Simulation summary

When Sr$_{2}$CoO$_{3}$ (Immm) (on the lattice of Ca2CoO3) is calculated with GGA-PBEsol, the electronic DOS in a window of about ±0.2 eV centered on the Fermi energy is 0.489 states/eV per atom, the spin polarization P close to the Fermi level is -89.07 % and the maximum local spin moment is 0.862 μ_B.

When Pt$_{2}$AgGa$_{2}$ (P$\bar{3}$m1) is calculated with WC, the electronic DOS in a window of about ±0.2 eV centered on the Fermi energy is 0.341 states/eV per atom.

We ran rSCAN on Ta$_{3}$MoCo$_{2}$ (Fmm2) and found that its electronic DOS in a window of about ±0.2 eV centered on the Fermi energy is 0.828 states/eV per atom.

When HfTe (P-6m2) is calculated with rev-vdW-DF2, the electronic DOS in a window of about ±0.2 eV centered on the Fermi energy is 0.130 states/eV per atom.

We ran r²SCAN+rVV10 on ω-Nb (+3% uniaxial strain along [1-100], other dimensions held) and found that its electronic DOS in a window of about ±0.2 eV centered on the Fermi energy is 1.004 states/eV per atom, its ⟨v$_{F}$⟩ is 4.579 10⁵ m/s, its total energy per atom referenced to zero strain is 13.58 meV atom⁻¹ and its uniaxial stress (+ tensile, − compressive) is 7.562 GPa.

We ran GGA-PBEsol on Ti$_{2}$MoPd (Fm$\bar{3}$m) and found that its electronic DOS in a window of about ±0.2 eV centered on the Fermi energy is 0.452 states/eV per atom, its ⟨v$_{F}$⟩ is 3.721 10⁵ m/s, its polarization-averaged intraband plasma energy is 3.737 eV and its orientationally averaged ρλ figure of merit is 15.34 10⁻¹⁶ Ω m².

When V$_{2}$Co$_{3}$Al (P4/mmm) is calculated with r²SCAN+rVV10, the electronic DOS in a window of about ±0.2 eV centered on the Fermi energy is 0.471 states/eV per atom, the spin polarization P close to the Fermi level is 86.60 % and the maximum local spin moment is 1.525 μ_B.

When NdGeBi (Cmcm) is calculated with GGA-PBEsol, the electronic DOS in a window of about ±0.2 eV centered on the Fermi energy is 1.786 states/eV per atom, the spin polarization P close to the Fermi level is 79.26 % and the maximum local spin moment is 3.059 μ_B.

We ran OFR2 on TiRuCu$_{2}$ (P4/mmm) and found that its electronic DOS in a window of about ±0.2 eV centered on the Fermi energy is 0.268 states/eV per atom and its ⟨v$_{F}$⟩ is 3.087 10⁵ m/s.

We ran vdW-DF-cx on Cd$_{5}$Cu (Pmmm) and found that its electronic DOS in a window of about ±0.2 eV centered on the Fermi energy is 0.291 states/eV per atom.

When TiSSe (P3m1) is calculated with LDA, the electronic DOS in a window of about ±0.2 eV centered on the Fermi energy is 0.288 states/eV per atom.

When AuSn$_{2}$ (Fm$\bar{3}$m) is calculated with HISS, the electronic DOS in a window of about ±0.2 eV centered on the Fermi energy is 0.465 states/eV per atom.

When CdZr (P4/nmm) is calculated with vdW-DF-cx, the electronic DOS in a window of about ±0.2 eV centered on the Fermi energy is 0.740 states/eV per atom and the ⟨v$_{F}$⟩ is 3.912 10⁵ m/s.

When Zr$_{2}$PtSi$_{2}$ (Immm) is calculated with HISS, the electronic DOS in a window of about ±0.2 eV centered on the Fermi energy is 0.392 states/eV per atom.

When WPt3In2 (P4/mmm) (on the lattice of WNi3In2) is calculated with LDA, the electronic DOS in a window of about ±0.2 eV centered on the Fermi energy is 0.528 states/eV per atom.

When Pt2Mo-type MoNi$_{2}$ (Immm) is calculated with AM05, the electronic DOS in a window of about ±0.2 eV centered on the Fermi energy is 0.729 states/eV per atom and the ⟨v$_{F}$⟩ is 3.775 10⁵ m/s.

When V$_{6}$IrNi (Pm$\bar{3}$) is calculated with OFR2, the electronic DOS in a window of about ±0.2 eV centered on the Fermi energy is 0.984 states/eV per atom.

When Sr$_{2}$CuCoSi$_{2}$ (P$\bar{4}$m2) is calculated with r²SCAN, the electronic DOS in a window of about ±0.2 eV centered on the Fermi energy is 0.484 states/eV per atom, the spin polarization P close to the Fermi level is 0.71 % and the maximum local spin moment is 1.276 μ_B.

We ran r²SCAN+D3(BJ) on HfV$_{2}$N (P4/nmm) and found that its electronic DOS in a window of about ±0.2 eV centered on the Fermi energy is 0.822 states/eV per atom.

We ran LDA on AuSb (Fm-3m) and found that its electronic DOS in a window of about ±0.2 eV centered on the Fermi energy is 0.470 states/eV per atom, its ⟨v$_{F}$⟩ is 12.99 10⁵ m/s, its polarization-averaged intraband plasma energy is 10.01 eV and its orientationally averaged ρλ figure of merit is 6.797 10⁻¹⁶ Ω m².

We ran r²SCAN on Ag$_{2}$NiSi (P6$_{3}$/mmc) and found that its electronic DOS in a window of about ±0.2 eV centered on the Fermi energy is 0.442 states/eV per atom.

We ran SOGGA on LaRhAs (I4$_{1}$md) (-2.25% biaxial strain in the (001) plane, other dimensions held) and found that its electronic DOS in a window of about ±0.2 eV centered on the Fermi energy is 0.529 states/eV per atom, its total energy per atom referenced to zero strain is 17.07 meV atom⁻¹ and its half-trace of the in-plane stress tensor (compression negative) is -5.948 GPa.

When MoNi (P4/mmm) is calculated with r²SCAN+rVV10, the electronic DOS in a window of about ±0.2 eV centered on the Fermi energy is 1.069 states/eV per atom, the ⟨v$_{F}$⟩ is 3.950 10⁵ m/s, the polarization-averaged intraband plasma energy is 6.901 eV, the Drude ħω_p (ab-plane component) is 7.404 eV, the ħω_p,c is 5.765 eV and the orientationally averaged ρλ figure of merit is 5.646 10⁻¹⁶ Ω m².

When Ti$_{4}$NiPd (P4/mmm) is calculated with GGA-PBEsol, the electronic DOS in a window of about ±0.2 eV centered on the Fermi energy is 0.713 states/eV per atom, the isotropic shear modulus μ (Hill approximation) is 63.57 GPa, the Young's modulus (Voigt–Reuss–Hill average) is 167.8 GPa, the second-order elastic constant C$_{11}$ is 242.9 GPa, the second-order elastic constant C$_{12}$ is 99.64 GPa and the second-order elastic constant C$_{13}$ is 132.1 GPa.

When ZnSbP (P3m1) (on the lattice of HgSbP) is calculated with r²SCAN+rVV10, the electronic DOS in a window of about ±0.2 eV centered on the Fermi energy is 0.304 states/eV per atom and the ⟨v$_{F}$⟩ is 5.633 10⁵ m/s.

When ScTaO$_{2}$ (R3m) (on the lattice of ScTaN2) is calculated with r²SCAN, the electronic DOS in a window of about ±0.2 eV centered on the Fermi energy is 0.483 states/eV per atom, the ⟨v$_{F}$⟩ is 2.781 10⁵ m/s, the polarization-averaged intraband plasma energy is 3.564 eV, the Drude ħω_p (ab-plane component) is 3.650 eV, the ħω_p,c is 3.386 eV and the orientationally averaged ρλ figure of merit is 14.72 10⁻¹⁶ Ω m².

When Sc$_{3}$Rh$_{2}$In$_{3}$ (P$\bar{6}$2m) is calculated with r²SCAN, the electronic DOS in a window of about ±0.2 eV centered on the Fermi energy is 0.623 states/eV per atom.

When ScZrNi2 (P4/mmm) is calculated with r²SCAN, the electronic DOS in a window of about ±0.2 eV centered on the Fermi energy is 0.859 states/eV per atom, the ⟨v$_{F}$⟩ is 4.218 10⁵ m/s, the polarization-averaged intraband plasma energy is 5.452 eV, the Drude ħω_p (ab-plane component) is 5.540 eV, the ħω_p,c is 5.271 eV and the orientationally averaged ρλ figure of merit is 7.844 10⁻¹⁶ Ω m².

We ran r²SCAN+SOC on Nb6IrSn (Pm-3) and found that its electronic DOS in a window of about ±0.2 eV centered on the Fermi energy is 1.000 states/eV per atom.

We ran PBEsol+SOC on FeAgNi (I4mm) and found that its electronic DOS in a window of about ±0.2 eV centered on the Fermi energy is 0.967 states/eV per atom, its maximum local spin moment is 2.682 μ_B and its maximum absolute m$_{orb}$ over all atomic sites is 0.071 μ_B.

When HfGe$_{2}$ (Cmcm) (-0.75% biaxial strain in the (001) plane) is calculated with LDA, the electronic DOS in a window of about ±0.2 eV centered on the Fermi energy is 0.275 states/eV per atom.

When PdNiGe (P4/nmm) (+1.5% uniaxial strain along [110]) is calculated with LDA, the electronic DOS in a window of about ±0.2 eV centered on the Fermi energy is 0.161 states/eV per atom, the total energy per atom referenced to zero strain is 1.978 meV atom⁻¹ and the uniaxial stress (+ tensile, − compressive) is 3.194 GPa.